We ran TASK on an O vacancy with 2 H added, near the interface between amorphous HfO₂ and the amorphous SiO₂ beneath it (model 2) (in the amorphous HfO₂, 0.3 Å away from interface 1) (remark: one site in one model; a metastable level in HSE06; the same calculation in HSE06 missed its lab check) and found that its transition level above valence band of amorphous HfO2 (+1/0) is 0.88 eV.
When Hf on Al's site near the interface of amorphous HfO2 on amorphous Al2O3 (0.4 Å into the amorphous Al2O3 from interface 1, at a site bonded to 5 O) is calculated with HSE06 (remark: one site in one model; not converged with the cell's size; this method missed its lab check), the transition level above valence band of amorphous HfO2 (+1/0) is 4.45 eV, the transition level below conduction band of amorphous HfO2 (+1/0) is 1.10 eV, the transition level above valence band of amorphous Al2O3 (+1/0) is 4.59 eV, the transition level below conduction band of amorphous Al2O3 (+1/0) is 0.85 eV, the transition level above valence band of amorphous HfO2 (0/-1) is 4.51 eV and the transition level below conduction band of amorphous HfO2 (0/-1) is 1.05 eV.